DFT results

We ran HSE on the (011̄8) facet of AlGaP₂ (space group R3m) (AlGaP2-terminated, with AlGaP2 beneath, from the bulk band edges) and found that its electron affinity is 3.7 eV.
When the (010) surface of AgInTeSe (space group Cc) (ending in InTeSe over Ag, from the bulk band edges) is calculated with r²SCAN+rVV10, the electron affinity is 5.0 eV.
When the (1 1 0) facet of titanium dioxide(B) (space group C2/m) (O-terminated, with O and Ti beneath, from the bulk band edges) is calculated with r²SCAN, the electron affinity is 4.6 eV. When TiO2 (phase not stated) is measured, the electron affinity is 4.8 eV (single crystal, (110) face, derived from measured work function minus bulk Fermi level depth, UPS and conductivity).
When the (2 1 0) facet of lithium tetrafluoroantimonate (space group P2₁3) (F-terminated, with Sb beneath, from the bulk band edges) is calculated with HSE, the electron affinity is 1.1 eV.
We ran HSE on the (101̄0) facet of GaZn₃GdBaO₇ (space group P6₃mc) (terminated by half a layer of O, with BaGdZn beneath, from the bulk band edges) and found that its electron affinity is 2.4 eV.
When the (1 1 0) facet of AlGaCu₂Se₂S₂ (space group C2) (Se-terminated, with Ga beneath, from the bulk band edges) is calculated with HSE, the electron affinity is 3.8 eV.
We ran r²SCAN on the (101) surface of scheelite-type KTcO4 (space group I41/a) (ending in O over O, Tc and O, from the bulk band edges) and found that its electron affinity is 5.3 eV.
When the (0 0 1) facet of uranium nitride bromide (space group P4/nmm) (Br-terminated, with U beneath, from the bulk band edges) is calculated with HSE, the electron affinity is 3.8 eV.
When the (0 0 1) facet of C₄H₁₆Ga₂MnN₄S₄ (space group C2/c) (terminated by half a layer of S, with 2 H beneath, from the bulk band edges) is calculated with HSE, the electron affinity is 2.5 eV.
When the (001) surface of Zn2TeSe (space group P-4m2) (ending in half a plane of Zn over Te, from the bulk band edges) is calculated with HSE, the electron affinity is 3.5 eV.
When the (10-10) surface of LaFeN2 (space group P3121) (ending in N over LaFe, from the bulk band edges) is calculated with HSE, the electron affinity is 2.0 eV.
When the (0 0 1) facet of RuAsTe (space group P2₁/c) (Te-terminated, with As beneath, from the bulk band edges) is calculated with HSE, the electron affinity is 3.7 eV.
We ran HSE on the (100) surface of CoZr2S4 (space group Cm) (ending in 4 S over 4 Zr, 4 S and Co, from the bulk band edges) and found that its electron affinity is 5.4 eV.
When the (0 1 0) facet of NbGa₄O₈ (space group C2/m) (NbGa4O8-terminated, with NbGa4O8 beneath, from the bulk band edges) is calculated with r²SCAN, the electron affinity is 4.2 eV.
When the (0 0 1) facet of yttrium oxytungstate (space group P2₁2₁2₁) (O-terminated, with O beneath, from the bulk band edges) is calculated with HSE, the electron affinity is 3.9 eV.
When the (1 1 0) facet of GaInAg₂Te₂Se₂ (space group C2) (Se-terminated, with In beneath, from the bulk band edges) is calculated with r²SCAN+rVV10, the electron affinity is 4.9 eV.
We ran r²SCAN on the (11-1) surface of Li4Ca2MgSi2N6 (space group C2/m) (ending in Li over LiCaN, from the bulk band edges) and found that its electron affinity is 0.0 eV.
We ran r²SCAN on the (1 0 0) facet of AuAgBa₄O₆ (space group Cmcm) (O-terminated, with O and 2 Ba beneath, from the bulk band edges) and found that its electron affinity is 0.7 eV.
When the (10-10) surface of K6CoSe4 (space group P63mc) (ending in K over 2 K, from the bulk band edges) is calculated with HSE, the electron affinity is 0.6 eV.
We ran r²SCAN on the (01-1) surface of Rb4CuSi2O7 (space group P-1) (ending in O over Rb, from the bulk band edges) and found that its electron affinity is 2.2 eV.
We ran HSE on the (010) surface of Ni3Mo2O8(SeO3) (space group P-1) (ending in half a plane of O over Se, from the bulk band edges) and found that its electron affinity is 4.7 eV.
We ran HSE on the (0001) surface of MgInGaF6 (space group P312) (ending in half a plane of In over 3 F, from the bulk band edges) and found that its electron affinity is 1.7 eV.
We ran HSE on the (0 0 1) facet of GaAgGeSe₄ (space group I4̄) (terminated by 2 Se, with AgGa beneath, from the bulk band edges) and found that its electron affinity is 4.1 eV.
When the (011̄2) facet of 57R-silicon carbide (terminated by SiC (out of Si₄C₄), with half a layer of Si₄C₄, Si₃C₃ (out of Si₄C₄), Si₂C₂ (out of Si₃C₃) and Si₄C₄ beneath, from the bulk band edges) is calculated with r²SCAN, the electron affinity is 3.6 eV. When SiC (6H, P63mc) is measured, the electron affinity is 3.45 eV.